At the DFT-PBE level, a neutral O vacancy (next to 1 Sc and 2 Ta) in ScTaO4 (Cmmm) (24-atom cell, from the pure elements) shows an energy of formation of 6.28 eV.

At the DFT-PBEsol level, a Se_S^× center in Cd2SSe (#160) (28-atom cell, μi = μi(pure element)) shows an energy of formation of 0.12 eV.

At the SevenNet-0+D3(BJ) (machine-learned potential) level, a Vac_O^× center (next to 3 In and 1 Zn) in ZnGaInO4 (#160) (28-atom cell, μi = μi(pure element)) shows an energy of formation of 4.76 eV.

At the DFT-PBEsol level, a neutral Mn vacancy in CdMnS2 (R3m) (28-atom cell, from the pure elements) shows an energy of formation of 1.42 eV.

At the rVV10 level, a Vac_Ge^× center in SnGeSe2 (#26) (32-atom cell, μi = μi(pure element)) shows an energy of formation of 1.62 eV.

At the DFT-PBEsol level, a Vac_Ti^× center in TaTiC2 (#166) (28-atom cell, μi = μi(pure element)) shows an energy of formation of 6.77 eV.

According to DFT-PBEsol, a Vac_Mo^× center in MoWO6 (#99) (32-atom cell, μi = μi(pure element)) has an energy of formation of 16.67 eV.

According to DFT-PBE, a Vac_B^× center (site 1 of 2) in ScMgB4 (#47) (24-atom cell, μi = μi(pure element)) (remark: doubtful: it includes the strain energy of another functional's geometry) has an energy of formation of 3.23 eV.

According to PBE+D4, a Vac_Te^× center in Cd2SeTe (#156) (36-atom cell, μi = μi(pure element)) (remark: doubtful: it includes the strain energy of another functional's geometry) has an energy of formation of 2.36 eV.

At the PET-OMat-S (machine-learned potential) level, a Vac_Cd^× center (next to 3 S and 1 Se) in ZnCdSSe (#156) (32-atom cell, μi = μi(pure element)) shows an energy of formation of 3.07 eV.

According to DFT-PBEsol, an O_i^× center in TiO2 (#180) (27-atom supercell, O-rich conditions) has an energy of formation of 0.92 eV.

According to PW91, a Si_Co^× center in B20 CoSi (#198) (32-atom supercell, Si-rich conditions) has an energy of formation of 2.50 eV.